DFT results

Ba$_2$O$_4$Re (No. 139) | r²SCAN linear response | spin-wave bandwidth (linear response) 285 meV | Weiss constant θ from linear-response J$_{ij}$ -1136 K | spin-wave velocity (linear response) 126.0 km s⁻¹ | molecular-field Néel point from a linear-response calculation 1271 K
CaCrP (No. 129) | r²SCAN linear response | spin-wave bandwidth (linear response) 210 meV | Weiss constant θ from linear-response J$_{ij}$ -2106 K
MnNi$_2$Se$_3$ (No. 187) | r²SCAN linear response | spin-wave bandwidth (linear response) 332 meV | Weiss constant θ from linear-response J$_{ij}$ -572 K | spin-wave velocity (linear response) 45.3 km s⁻¹
VSiO3 (R-3) | r²SCAN linear response | spin-wave bandwidth (linear response) 330 meV | Weiss constant θ from linear-response J$_{ij}$ -1944 K | spin-wave velocity (linear response) 97.1 km s⁻¹ | molecular-field Néel point from a linear-response calculation 1728 K
RbKFe2F6 (I422), transition: Néel | r²SCAN linear response | spin-wave bandwidth (linear response) 25 meV | spin-wave velocity (linear response) 9.5 km s⁻¹
Br$_2$Ca$_3$Fe$_2$O$_5$ (No. 44) | r²SCAN linear response | spin-wave bandwidth (linear response) 141 meV | Weiss constant θ from linear-response J$_{ij}$ -1243 K | spin-wave velocity (linear response) 51.0 km s⁻¹
O$_6$Tc$_2$Th (No. 155) | r²SCAN linear response | spin-wave bandwidth (linear response) 228 meV | Weiss constant θ from linear-response J$_{ij}$ -1007 K | spin-wave velocity (linear response) 80.6 km s⁻¹
CuFeS$_2$ (No. 92) | r²SCAN linear response | spin-wave bandwidth (linear response) 171 meV | Weiss constant θ from linear-response J$_{ij}$ -1305 K | spin-wave velocity (linear response) 56.3 km s⁻¹
FeO$_2$Tl (No. 46) | r²SCAN linear response | spin-wave bandwidth (linear response) 168 meV | Weiss constant θ from linear-response J$_{ij}$ -1401 K | spin-wave velocity (linear response) 53.3 km s⁻¹
BaCoNO (No. 144) | r²SCAN linear response | spin-wave bandwidth (linear response) 413 meV | Weiss constant θ from linear-response J$_{ij}$ -1770 K | spin-wave velocity (linear response) 145.0 km s⁻¹
NaMnP (Pnma) | r²SCAN linear response | spin-wave bandwidth (linear response) 99 meV | Weiss constant θ from linear-response J$_{ij}$ -1799 K
PSe$_3$V (No. 148) | r²SCAN linear response | spin-wave bandwidth (linear response) 124 meV | Weiss constant θ from linear-response J$_{ij}$ -585 K | spin-wave velocity (linear response) 47.6 km s⁻¹
F$_6$FeMnRb (No. 47) | r²SCAN linear response | spin-wave bandwidth (linear response) 70 meV | Weiss constant θ from linear-response J$_{ij}$ -525 K | spin-wave velocity (linear response) 23.0 km s⁻¹
CuGaMnS$_3$ (No. 8) | r²SCAN linear response | spin-wave bandwidth (linear response) 25 meV | Weiss constant θ from linear-response J$_{ij}$ -253 K | spin-wave velocity (linear response) 14.4 km s⁻¹
Sr3Ni2O5Cl2 (I4/mmm) | r²SCAN linear response | spin-wave bandwidth (linear response) 233 meV | Weiss constant θ from linear-response J$_{ij}$ -293 K | molecular-field Néel point from a linear-response calculation 439 K
CsMnSe$_3$Y (No. 63) | r²SCAN linear response | spin-wave bandwidth (linear response) 27 meV | Weiss constant θ from linear-response J$_{ij}$ -278 K | spin-wave velocity (linear response) 16.8 km s⁻¹
Ac$_3$Fe$_4$LaO$_{12}$ (No. 26) | r²SCAN linear response | spin-wave bandwidth (linear response) 109 meV | Weiss constant θ from linear-response J$_{ij}$ -867 K | spin-wave velocity (linear response) 38.7 km s⁻¹
CsRbFe2Te4 (Cm) | r²SCAN linear response | spin-wave bandwidth (linear response) 194 meV | spin-wave velocity (linear response) 87.4 km s⁻¹
BaO$_3$Re (No. 221) | r²SCAN linear response | spin-wave bandwidth (linear response) 348 meV | Weiss constant θ from linear-response J$_{ij}$ -1110 K | spin-wave velocity (linear response) 122.1 km s⁻¹
α-Fe2O3 (R-3c) | r²SCAN linear response | spin-wave bandwidth (linear response) 161 meV | Weiss constant θ from linear-response J$_{ij}$ -1325 K | spin-wave velocity (linear response) 49.5 km s⁻¹ | molecular-field Néel point from a linear-response calculation 1385 K; vs observed: Curie-Weiss temperature -2940 K (hematite)
FeLiS$_2$ (No. 122) | r²SCAN linear response | spin-wave bandwidth (linear response) 186 meV | Weiss constant θ from linear-response J$_{ij}$ -1374 K | spin-wave velocity (linear response) 72.5 km s⁻¹ | molecular-field Néel point from a linear-response calculation 1508 K
CoF$_6$Fe (No. 10) | r²SCAN linear response | spin-wave bandwidth (linear response) 113 meV | Weiss constant θ from linear-response J$_{ij}$ -671 K | spin-wave velocity (linear response) 33.2 km s⁻¹ | molecular-field Néel point from a linear-response calculation 781 K
BaCoS$_2$ (No. 122) | r²SCAN linear response | spin-wave bandwidth (linear response) 72 meV | Weiss constant θ from linear-response J$_{ij}$ -236 K | spin-wave velocity (linear response) 24.2 km s⁻¹
HTT La$_2$NiO$_4$ | r²SCAN linear response | spin-wave bandwidth (linear response) 177 meV | Weiss constant θ from linear-response J$_{ij}$ -541 K | spin-wave velocity (linear response) 74.0 km s⁻¹ | molecular-field Néel point from a linear-response calculation 595 K; vs observed: La2NiO4 (phase not stated): Curie-Weiss temperature -500 K (approximate, from high-temperature Curie-Weiss region above 200 K)
Ca2CuO2Br2 (I4/mmm) | r²SCAN linear response | spin-wave bandwidth (linear response) 527 meV | Weiss constant θ from linear-response J$_{ij}$ -278 K | spin-wave velocity (linear response) 169.5 km s⁻¹
orthorhombic CrNdO$_3$ | r²SCAN linear response | spin-wave bandwidth (linear response) 44 meV | Weiss constant θ from linear-response J$_{ij}$ -260 K | spin-wave velocity (linear response) 15.0 km s⁻¹; vs observed: Curie-Weiss temperature -292 K (magnetic susceptibility)
cubic CsFeO$_2$ | r²SCAN linear response | spin-wave bandwidth (linear response) 213 meV | Weiss constant θ from linear-response J$_{ij}$ -1749 K | spin-wave velocity (linear response) 68.9 km s⁻¹
Ba$_3$O$_7$Re$_2$ (No. 139) | r²SCAN linear response | spin-wave bandwidth (linear response) 309 meV | Weiss constant θ from linear-response J$_{ij}$ -1055 K | spin-wave velocity (linear response) 122.0 km s⁻¹
CuO$_3$Sr$_2$ (No. 47) | r²SCAN linear response | spin-wave bandwidth (linear response) 419 meV | Weiss constant θ from linear-response J$_{ij}$ -298 K | spin-wave velocity (linear response) 216.3 km s⁻¹ | molecular-field Néel point from a linear-response calculation 428 K
KRuSe$_2$ (No. 15) | r²SCAN linear response | spin-wave bandwidth (linear response) 229 meV | Weiss constant θ from linear-response J$_{ij}$ -521 K | spin-wave velocity (linear response) 79.0 km s⁻¹ | molecular-field Néel point from a linear-response calculation 687 K
Fe$_5$LiS$_8$ (No. 166) | r²SCAN linear response | spin-wave bandwidth (linear response) 252 meV | Weiss constant θ from linear-response J$_{ij}$ -1692 K | mean-field T$_C$ from linear-response exchange parameters 1377 K
CoCsFeO$_4$ (No. 17) | r²SCAN linear response | spin-wave bandwidth (linear response) 310 meV | Weiss constant θ from linear-response J$_{ij}$ -2004 K | spin-wave velocity (linear response) 91.6 km s⁻¹